{"formula": "Ge₃N", "sg": "#65", "xc": "HSE12s", "calculated band gap [eV]": 0.00}
{"formula": "AsSbSe", "sg": "#129", "xc": "DFT-HSE06", "calculated band gap [eV]": 0.00}
{"formula": "Hf₃TaTi₄", "sg": "#123", "xc": "DFT-PBEsol", "calculated band gap [eV]": 0.00}
{"formula": "Fe₅Mn₂Pd₃", "sg": "#10", "xc": "DFT-r2SCAN", "calculated band gap [eV]": 0.00}
{"formula": "CuGaSTe", "sg": "#9", "xc": "DFT-HSE06", "calculated band gap [eV]": 1.71}
{"formula": "B₂O₆PbSr", "sg": "#148", "case": "+3% biaxial (0001) strain at constant perpendicular cell length", "xc": "EV93", "calculated band gap [eV]": 2.11}
{"formula": "Al₅Cu₃Ru", "sg": "#119", "case": "+2.4% [100] uniaxial strain, lateral dimensions fixed", "xc": "PBEsol+DMFT", "calculated band gap [eV]": 0.00}
{"formula": "C2H8CdI2N4Te2", "sg": "P21/c", "xc": "HSE06+D3", "calculated band gap [eV]": 3.29}
{"formula": "Pt₂S₂SeSn", "sg": "#12", "xc": "DFT-r2SCAN", "calculated band gap [eV]": 0.00}
{"formula": "C6N12O16", "sg": "P21/c", "case": "at 2 GPa", "xc": "HSE06+D3", "calculated band gap [eV]": 4.07}
{"formula": "MoO₁₂W₃", "sg": "#107", "case": "external pressure of 12 GPa", "xc": "GW (G0W0 from HSE06)", "calculated band gap [eV]": 1.48}
{"formula": "Ti5RuFe4", "sg": "P4/mmm", "case": "+2.4% uniaxial strain along [110]", "xc": "DFT-PBEsol", "calculated band gap [eV]": 0.00}